r²SCAN predicts that the (112) surface of Ni6AlSi (space group P4/mmm) has an adsorption energy of H by r2SCAN of -0.96 eV, an adsorption energy of S by r2SCAN of -2.10 eV and an adsorption energy of H less that of S by r2SCAN of 1.14 eV.
r²SCAN gives the (301) Cu8Mn surface (space group I4/mmm, No. 139) an adsorption energy of H by r2SCAN of -0.42 eV, an adsorption energy of O by r2SCAN of -0.10 eV and an adsorption energy of H less that of O by r2SCAN of -0.32 eV.
r²SCAN predicts that the (410) surface of Pt2Ge3 (space group Pnma) has an adsorption energy of H by r2SCAN of -0.31 eV, an adsorption energy of O by r2SCAN of 0.17 eV and an adsorption energy of H less that of O by r2SCAN of -0.48 eV.
r²SCAN gives the (001) surface of Ta2Ru (space group I4/mmm) an adsorption energy of H by r2SCAN of -0.595 eV.
r²SCAN predicts that the (112) D022 Ga3Ta surface has an adsorption energy of H by r2SCAN of -0.48 eV.
r²SCAN gives the (0001) 1T-ZrS2 surface an adsorption energy of H by r2SCAN of 0.88 eV.
r²SCAN gives the (0001) Ni3Co3Fe surface (space group R3m, No. 160) (slab: large) an adsorption energy of H by r2SCAN of -0.57 eV, an adsorption energy of CO by r2SCAN of -1.871 eV and an adsorption energy of H less that of CO by r2SCAN of 1.31 eV.
r²SCAN predicts that the (0001) surface of Ba2Ni2Si (space group R-3m) has an adsorption energy of H by r2SCAN of -0.74 eV, an adsorption energy of CH3 by r2SCAN of -0.06 eV and an adsorption energy of H less that of CH3 by r2SCAN of -0.68 eV.
r²SCAN predicts that the (112) Fe2ZrSiC surface (space group Cmcm, No. 63) has an adsorption energy of H by r2SCAN of -0.897 eV, an adsorption energy of CO by r2SCAN of -2.11 eV and an adsorption energy of H less that of CO by r2SCAN of 1.22 eV.
r²SCAN predicts that the (201) surface of Nb3Ge2 (space group P4/mbm) (slab: large) has an adsorption energy of H by r2SCAN of -1.09 eV.
r²SCAN gives the (010) surface of Hf2Ta3B6 (space group Cmmm) (slab: large) an adsorption energy of H by r2SCAN of -1.10 eV.
r²SCAN gives the (010) Cu2LiO2 surface (space group Pnma, No. 62) (slab: large) an adsorption energy of H by r2SCAN of -1.24 eV.
r²SCAN gives the (10-11) hexagonal HfB2 surface an adsorption energy of H by r2SCAN of -1.00 eV, an adsorption energy of N by r2SCAN of -1.79 eV and an adsorption energy of H less that of N by r2SCAN of 0.79 eV.
r²SCAN gives the (111) AlV surface (space group Cmmm, No. 65) an adsorption energy of H by r2SCAN of -0.76 eV, an adsorption energy of Cl by r2SCAN of -1.89 eV and an adsorption energy of H less that of Cl by r2SCAN of 1.14 eV.
r²SCAN predicts that vysotskite (PdS) (space group P42/m) (remark: −0.64 eV and −0.32 eV on other faces) has an adsorption energy of H by r2SCAN of -0.25 eV.
r²SCAN predicts that the (0001) ZrHf2C2 surface (space group R-3m, No. 166) has an adsorption energy of H by r2SCAN of -1.57 eV.
r²SCAN gives the (130) surface of HfCoZn (space group Cmcm) an adsorption energy of H by r2SCAN of -0.96 eV, an adsorption energy of OH by r2SCAN of -1.883 eV and an adsorption energy of H less that of OH by r2SCAN of 0.92 eV.
r²SCAN predicts that the (110) ZnTa8 surface (space group I4/mmm, No. 139) has an adsorption energy of H by r2SCAN of -1.154 eV.
r²SCAN gives the (0001) 1T-SiTe2 surface an adsorption energy of H by r2SCAN of 0.60 eV.
r²SCAN predicts that the (011) FeMn3Ge2 surface (space group Ibam, No. 72) (slab: large) has an adsorption energy of H by r2SCAN of -0.693 eV, an adsorption energy of CO by r2SCAN of -1.51 eV and an adsorption energy of H less that of CO by r2SCAN of 0.81 eV.
r²SCAN gives the (001) AuMn7N2 surface (space group P4/mmm, No. 123) an adsorption energy of H by r2SCAN of -0.20 eV, an adsorption energy of N by r2SCAN of -1.17 eV and an adsorption energy of H less that of N by r2SCAN of 0.97 eV.
r²SCAN gives the (112) Co2YGeC surface (space group Cmcm, No. 63) an adsorption energy of H by r2SCAN of -1.046 eV, an adsorption energy of CO by r2SCAN of -2.63 eV and an adsorption energy of H less that of CO by r2SCAN of 1.59 eV.
r²SCAN gives MoNb2Ti3 (space group P21/m, No. 11) an adsorption energy of H by r2SCAN of -1.14 eV.
r²SCAN predicts that the (100) surface of ZrTa3C4 (space group I4/mmm) has an adsorption energy of H by r2SCAN of 0.01 eV, an adsorption energy of N by r2SCAN of -0.09 eV and an adsorption energy of H less that of N by r2SCAN of 0.093 eV.
r²SCAN gives the (001) Pd4SiAs surface (space group Pnma, No. 62) an adsorption energy of H by r2SCAN of -0.20 eV, an adsorption energy of S by r2SCAN of -0.97 eV and an adsorption energy of H less that of S by r2SCAN of 0.77 eV.
r²SCAN predicts that the (311) BeIrZr surface (space group Pmma, No. 51) has an adsorption energy of H by r2SCAN of -1.117 eV.
r²SCAN gives the (041) Ni7Ge surface (space group Cmmm, No. 65) an adsorption energy of H by r2SCAN of -0.67 eV.
r²SCAN gives Ni6ZnGa8 (space group R-3) an adsorption energy of H by r2SCAN of -0.49 eV and an adsorption energy of CO by r2SCAN of -1.532 eV.
r²SCAN gives Mg3HfRh4 (space group P4/mmm) (remark: −0.94 eV and −0.73 eV on other faces) an adsorption energy of H by r2SCAN of -0.941 eV.
r²SCAN gives the (10-12) GaCo3Zr2 surface (space group P63/mmc, No. 194) an adsorption energy of H by r2SCAN of -0.84 eV, an adsorption energy of N by r2SCAN of -1.92 eV and an adsorption energy of H less that of N by r2SCAN of 1.08 eV.
r²SCAN gives ZrB (space group Pnma, No. 62) (slab: large) an adsorption energy of H by r2SCAN of -1.33 eV.
r²SCAN gives the (001) Sn2Ni3Sb surface (space group Cmcm, No. 63) (slab: large) an adsorption energy of H by r2SCAN of -0.478 eV.